{"compound": "aluminium nitride", "system": "S-on-N substitution adjacent to a S-on-N substitution, charge -1, spin 1/2, about Cs symmetry, nucleus: S with 4 Al at 2.21 to 2.25 Å, part of the defect, 2.25 Å from the atom with the most spin", "method": "DD-PBE0 on HSE06 geometries", "remark": "the isotropic part lacks core polarization", "A_iso(³³S) [MHz]": 0.33, "³³S axial hyperfine coupling constant b (where A∥ = a + 2b) [MHz]": 0.03}
{"compound": "4H-carborundum", "space_group": "P6_3mc", "system": "N-on-C substitution adjacent to a S-on-C substitution, 4H polytype, charge 0, spin 1/2, on the hexagonal site of C and the quasi-cubic site of C, about Cs symmetry, nucleus: S with 4 Si at 2.15 to 2.46 Å, part of the defect, 2.33 Å from the atom with the most spin", "method": "PBEsol on HSE06 geometries", "remark": "probably depends on the cell's size; the isotropic part lacks core polarization", "A_iso(³³S) [MHz]": 30.5, "³³S axial hyperfine coupling constant b (where A∥ = a + 2b) [MHz]": 1.34}
{"compound": "monoclinic hafnium(IV) oxide", "system": "Mg-on-Hf substitution adjacent to a S-on-O substitution, charge +1, spin 1/2, on the O site with 3 Hf at a mean 2.08 Å, about C1 symmetry, nucleus: S with 1 O at 1.61 Å, 1 Mg at 2.43 Å and 2 Hf at 2.70 to 2.95 Å, part of the defect and with the most spin", "method": "DD-PBE0 on HSE06 geometries", "remark": "this charge is never the stable one; the isotropic part lacks core polarization", "A_iso(³³S) [MHz]": 88.4, "³³S axial hyperfine coupling constant b (where A∥ = a + 2b) [MHz]": 66.5}
{"compound": "low quartz (silicon(IV) oxide)", "system": "S-on-O substitution adjacent to a S-on-O substitution, charge +1, spin 1/2, about C2 symmetry, nucleus: S with 2 Si at 2.13 to 2.15 Å, part of the defect and with the most spin, mean of 2 alike", "method": "hybrid DFT (HSE06)", "remark": "the isotropic part lacks core polarization", "A_iso(³³S) [MHz]": 64.8, "³³S axial hyperfine coupling constant b (where A∥ = a + 2b) [MHz]": 46.7}